With rev-vdW-DF2//r2SCAN+rVV10, we obtain for the reaction O-[C8H11O2Si]* + Hf(NMe2)4 → O-Hf(NMe2)3* + [C8H11O2Si]NMe2 (Hf(NMe2)4 = tetrakis(dimethylamido)hafnium) at a full inhibitor layer of trimethoxy(phenyl)silane (bound by SiPh(OMe)3 + H* → SiC8H11O2* + CH4O; 2.1 per nm²), less one molecule per cell, on amorphous SiO2 with 4.1 OH per nm² (1.45 nm² cell) (remark: not checked against measurements; one patch of a glass that a learned potential made; the reference layer relaxed to a lower form; the slab has a lower form) a reaction energy to the adsorbed products, relative to the separated reactants of -0.23 eV and an overall reaction energy, separated reactants to separated products of -0.16 eV.
With RPBE//r2SCAN+rVV10, we obtain for the reaction Cl* + H* → HCl(g) (recombinative desorption) at neighbouring atoms of two dimers in one row (Si-Cl and Si-H) on otherwise clean Si<sub>0.75</sub>Ge<sub>0.25</sub>(001)-(2×1) strained to the Si lattice constant (−1.0%) (surface supercell of 2.36 nm²) (remark: not checked against measurements; one random arrangement of the alloy) a reaction energy including product desorption of 2.04 eV, an E<sub>rxn</sub>, adsorbed final state, no desorption of 2.03 eV and an E<sub>des</sub> of the gaseous product of 0.02 eV.
Calculations on NH<sub>3</sub>* + O* → NH<sub>2</sub>* + OH* on Si-terminated RhSi(011) (MnP-type, b < a < c) with optB88-vdW//rev-vdW-DF2 (remark: not checked against measurements) yield a reaction energy for separately adsorbed reactants and products of -1.13 eV.
Calculations on the dissociation of adsorbed CH<sub>2</sub>N into adsorbed CH<sub>2</sub> and N on Mo(321) with optB88-vdW//rev-vdW-DF2 (remark: not checked against measurements) yield a reaction energy for separately adsorbed reactants and products of -0.20 eV.
Calculations on the reaction CH3NH* → CH2NH* + H* on Si-terminated ZrSi2(021) (axes c < a < b) with r2SCAN+rVV10//rev-vdW-DF2 (remark: not checked against measurements) yield a reaction energy for separately adsorbed reactants and products of 0.45 eV.
Calculations on decomposition of adsorbed CHCHCH to adsorbed C<sub>2</sub>H<sub>2</sub> and adsorbed CH on Al/Ni-terminated NiAl(110) with optB88-vdW//rev-vdW-DF2 (remark: not checked against measurements) yield a reaction energy for separately adsorbed reactants and products of 0.09 eV.
Calculations on the dissociation of Zn(acac)* into Zn* and acac* on Ru(0001) (acac: acetylacetonate) with optB88-vdW//rev-vdW-DF2 (remark: this method puts whole depositions too far uphill) yield a reaction energy for separately adsorbed reactants and products of -0.37 eV.
Calculations on CH2CNCH* + O* -> CH2CNC* + OH* on Ir (111) with rev-vdW-DF2 (remark: not checked against measurements) yield a reaction energy for separately adsorbed reactants and products of 0.38 eV.